First-principles data

We ran transition-state theory on r2SCAN+rVV10 on the reaction Si-H* + RuCp2 → Si-Ru(C5H5)* + CpH (RuCp2 = bis(cyclopentadienyl)ruthenium) on (101)-oriented α-cristobalite SiO2 with surface Si–H species at an areal density of 4.9 nm⁻² (surface cell area 1.63 nm², p = 10 Pa) (remark: not checked against measurements) and found that its Arrhenius activation energy for desorption of the gaseous product at 250 °C is 0.64 eV, its log10 A (s⁻¹) for desorption of the gaseous product at 250 °C is 17.0 and its common logarithm of k_des in s⁻¹ for the volatile product at 250 °C is 10.8.
When the reaction O-H* + HfCl4 → O-HfCl3* + HCl on (001)-oriented monoclinic HfO2 with an aminated surface of 3.8 NH2 bridges and 3.8 OH bridges per nm² (surface cell area 1.06 nm², p = 10 Pa) is calculated with transition-state theory on HSE06-D3(BJ)//r2SCAN+rVV10 (remark: not checked against measurements; the slab has a lower form), the Arrhenius activation energy for desorption of the gaseous product at 250 °C is 0.55 eV and the common logarithm of k_des in s⁻¹ for the volatile product at 250 °C is 10.4.